{"compound": "sodium tetrathiostannate", "space_group": "P-42_1c, #114", "method": "r2SCAN+rVV10", "volume [Å³ per atom]": 23.2}
{"compound": "HLiMoN2", "space_group": "P3m1, #156", "method": "vdW-DF3-opt2", "formation energy [eV per atom]": -0.67}